compound; case; functional; remark; result
a-InGaZnO (In:Ga:Zn = 1:1:2); "O vacancy with one H 3.6 Å away (charge 0; as H on metal; the missing O was bonded to 1 In, 1 Ga and 2 Zn; the metals nearest to the vacant site are In at 2.0 Å, In at 2.0 Å, Zn at 2.1 Å, Ga at 2.6 Å and Zn at 3.3 Å)"; HSE06 on r2SCAN geometries; "not checked against measurements; a learned potential made the glass; it may ionize in a larger cell; this form is never the stable one in HSE06"; "rms EPR linewidth ΔB_rms (whole pattern, In, Ga and H hyperfine structure) 273.6 mT; standard deviation of the full EPR spectrum due to In, Ga and H hyperfine splittings excluding the largest-contributing nucleus 154.5 mT; normalized participation ratio of the spin density (~160-atom cell) 0.069"
a-InGaZnO (In:Ga:Zn = 2:3:1); "O vacancy with one H 4.0 Å away (charge 0; as H on metal; the missing O was bonded to 2 In and 2 Ga; the metals nearest to the vacant site are In at 1.7 Å, Zn at 1.8 Å, Ga at 2.2 Å, Ga at 3.2 Å and Ga at 3.6 Å)"; LAK on r2SCAN geometries; "not checked against measurements; a learned potential made the glass; it may ionize in a larger cell; this form is never the stable one in HSE06"; "rms EPR linewidth ΔB_rms (whole pattern, In, Ga and H hyperfine structure) 171.3 mT; standard deviation of the full EPR spectrum due to In, Ga and H hyperfine splittings excluding the largest-contributing nucleus 27.6 mT; normalized participation ratio of the spin density (~170-atom cell) 0.050"
amorphous Ga-Zn oxide (Ga:Zn = 1:2); O vacancy (charge +1); r²SCAN; "not checked against measurements; a learned potential made the glass; such forms are almost never the stable ones; some sites may ionize in a larger cell; some sites aren't minima in HSE06"; "site-averaged root-mean-square width of the overall ESR hyperfine envelope from In, Ga and H nuclei (29 sites) 51.4 mT; minimum standard deviation of the full EPR spectrum due to In, Ga and H hyperfine coupling among 29 sites 1.1 mT; square root of the second central moment of the full In, Ga and H EPR hyperfine pattern, maximum over 29 sites 143.0 mT; standard deviation (1σ) across 29 sites of the overall rms ESR linewidth from In, Ga and H hyperfine coupling 35.9 mT"
amorphous gallium-zinc oxide (5:1 Ga:Zn); "O vacancy holding one H (charge 0; with one electron trapped on metals)"; LAK on r2SCAN geometries; "not checked against measurements; a learned potential made the glass; such forms are almost never the stable ones; some sites may ionize in a larger cell; some sites aren't minima in HSE06"; "site-averaged root-mean-square width of the overall ESR hyperfine envelope from In, Ga and H nuclei (32 sites) 99.5 mT; minimum standard deviation of the full EPR spectrum due to In, Ga and H hyperfine coupling among 32 sites 43.5 mT; square root of the second central moment of the full In, Ga and H EPR hyperfine pattern, maximum over 32 sites 201.2 mT; standard deviation (1σ) across 32 sites of the overall rms ESR linewidth from In, Ga and H hyperfine coupling 44.7 mT"